First-principles data

Crystal  Space group  Case  Theory  Remark  Result
hexagonal CdS (cadmium sulfide)  P63mc, No. 186  cobalt on a cadmium site at an I2-type (0001) stacking fault, charge 0  HSE06 on r2SCAN geometries  not checked against measurements  E_seg at the site nearest the fault plane, negative for binding -0.007 eV
substitutional P on the Ni site 0.7 Å below the Ni-terminated δ-Ni2Si(100) surface  -  axes b < a < c  RPBE on rescaled rev-vdW-DF2 geometries  the same calculation in rev-vdW-DF2 missed its lab check on pure metals  energy change on moving the impurity to this site from an equivalent site 3.8 Å below the surface -0.65 eV
Al  Fm-3m  Al vacancy at the coherent twin boundary on (111)  PBEsol on rescaled r2SCAN geometries (VASP)  not checked against measurements  E_seg at the site nearest the fault plane, negative for binding 0.051 eV; segregation energy at the lowest-energy site near the fault (negative = bound) -0.044 eV
Al-terminated NiAl(100) slab with one Si atom substituted for Al in its uppermost atomic plane  -  -  RPBE on rescaled rev-vdW-DF2 geometries  the same calculation in rev-vdW-DF2 missed its lab check on pure metals  energy change on moving the impurity to this site from an equivalent site 5.7 Å below the surface -0.10 eV
cubic InSb (indium antimonide)  F-43m, No. 216  In-site Zn at the (111) ISF, charge -1  r2SCAN (VASP)  not checked against measurements; uncertain by about 0.005 eV from the potential step across the fault  dopant segregation energy at the site closest to the fault plane, taken from the side of the polar fault with the lower dopant energy, negative values meaning segregation is favored 0.040 eV; dopant segregation energy at the most favorable site near the fault, taken from the side of the polar fault with the lower dopant energy, negative values meaning segregation is favored 0.017 eV
Mo  Im-3m  Ni on Mo's site at the top of the slip by 1/2[11-1] on (112)  r²SCAN  not checked against measurements  E_seg at the site nearest the fault plane, negative for binding -0.912 eV
cubic BN (boron nitride)  F-43m, No. 216  interstitial helium at a coherent (111) twin boundary, a rotation twin, charge 0  r²SCAN  not checked against measurements  defect–fault interaction energy at the energetically preferred fault site, negative if attractive -0.749 eV
AlAs  F-43m  Fe on Al's site at the intrinsic stacking fault on (111), charge 0  HSE06 on r2SCAN geometries  not checked against measurements  E_seg at the site nearest the fault plane, negative for binding -0.007 eV; segregation energy at the lowest-energy site near the fault (negative = bound) -0.014 eV
InAs  F-43m  B on In's site at the coherent twin boundary on (111), a rotation twin, charge 0  PBEsol on r2SCAN geometries  not checked against measurements  E_seg at the site nearest the fault plane, negative for binding 0.042 eV; segregation energy at the lowest-energy site near the fault (negative = bound) -0.023 eV
hexagonal Ru (ruthenium)  P63/mmc, No. 194  Cu solute atom at an Ru lattice site, coherent TB on (10-12),  PBEsol on r2SCAN geometries  not checked against measurements; the reference site may not be converged  segregation energy at the smaller site in the fault plane (negative = bound) -0.492 eV
C  Fd-3m  Ga on C's site at the intrinsic stacking fault on (111), charge -1  PBEsol on rescaled r2SCAN geometries (VASP)  not checked against measurements  E_seg at the site nearest the fault plane, negative for binding -0.584 eV
cubic Pt (platinum)  Fm-3m, No. 225  Pt-site Al at the (111) ISF  RPBE on r2SCAN geometries  not checked against measurements  E_seg at the site nearest the fault plane, negative for binding 0.008 eV; segregation energy at the lowest-energy site near the fault (negative = bound) -0.033 eV